First-principles data

## Cs4 Ga2 Ge1 Hg1 Te8 [No. 9]
hybrid DFT (HSE06) results
computed band gap: 0.90 eV

## GeSiBr [P63/mmc]
DFT (r2SCAN) results
magnetic moment: 0.00 μB per atom

## La1 Rh1 Si1 [No. 198]
DFT (r2SCAN) results
computed band gap: 0.00 eV
expt.: band gap 0 eV (cubic, a metal, no gap)

## Au1 Dy1 Ir1 Lu1 [No. 216]
phonons alone in r2SCAN, at 300 K results
mean free path of electrons at 300 K in r2SCAN: 9.3 nm

## Mg4ThS6 [Cmcm], temperature: 300
DFT (r2SCAN) results
lattice thermal conductivity in its best direction at 300 K by the Boltzmann equation in r2SCAN: 3.81 W/(m K)
mean lattice thermal conductivity with one isotope of each element at 300 K by the Boltzmann equation in r2SCAN: 2.50 W/(m K)
share of the heat-carrying phonons' scattering that is by four-phonon collisions at 300 K by the Boltzmann equation in r2SCAN: 12.0 %
free path beyond which half of the heat is carried at 300 K by the Boltzmann equation in r2SCAN: 8.6 nm
lattice thermal conductivity along a at 300 K by the Boltzmann equation in r2SCAN: 3.81 W/(m K)
lattice thermal conductivity along b at 300 K by the Boltzmann equation in r2SCAN: 1.75 W/(m K)

## Ga2GeTe [Pmn21]
G0W0 from r2SCAN (with r2SCAN's spin-orbit coupling added) results
computed least direct gap by G0W0 with spin-orbit coupling: 0.44 eV
computed excess of the least direct gap over the band gap by G0W0 with spin-orbit coupling: 0.00 eV

## La1 O1 Sb1 [No. 11]
DFT (r2SCAN) results
computed band gap: 0.00 eV

## B1 Co1 Ti1 [No. 63]
DFT-PBEsol results
density: 6.33 g/cm³
energy above competing phases: 141 meV/atom
states at Fermi level: 0.78 per eV per atom

## Cu1 O2 Pd1 [No. 98]
r2SCAN+U results
shear modulus: 41 GPa
Young's modulus: 114 GPa

## LiSc3Se4 [R-3m]
r2SCAN, with independent particles results
film's extinction coefficient k at 248 nm: 1.55
film's refractive index n at 248 nm: 2.56

## As3 Mg6 P1 [No. 164], temperature: 900, bands: hse06, carriers: electrons, doping: 19
AMSET without the carriers' screening of phonons (r2SCAN's bands fitted to HSE06's, with spin-orbit coupling) results
Seebeck coefficient with 10¹⁹ electrons per cm³ at 900 K by AMSET: -464 μV/K
peak power factor with electrons at 900 K by AMSET: 36.6 μW/(cm K²)
peak power factor with electrons at 900 K by AMSET along the best axis: 42.4 μW/(cm K²)
ratio of the best axis's peak power factor with electrons at 900 K by AMSET to the worst axis's at that doping: 1.7
peak figure of merit with electrons at 900 K for an assumed lattice: 1.43

## Na3 Pd10 Se12 Tl1 [No. 38]
hybrid DFT (HSE06) results
magnetic moment: 0.00 μB per atom

## Cl2 Hg2 In4 O2 S4 Se1 [No. 6]
r2SCAN+rVV10 results
computed least direct gap: 0.56 eV

## C1 F6 Hf2 N2 [No. 65]
r2SCANh results
formation energy: -2.99 eV per atom

## Zr2NTe2 [P-3m1]
DFT (r2SCAN) results
volume: 22.2 Å³ per atom

## Cr1 Mn1 Si1 V2 [No. 160]
r2SCAN, quasi-harmonic to first order results
mean linear thermal expansion at 300 K by r2SCAN: 9.2 10⁻⁶/K
mean linear thermal expansion from 300 to 1000 K by r2SCAN: 9.9 10⁻⁶/K
mean Grüneisen parameter at 300 K by r2SCAN: 1.38
thermal pressure coefficient at 300 K by r2SCAN: 4.01 MPa/K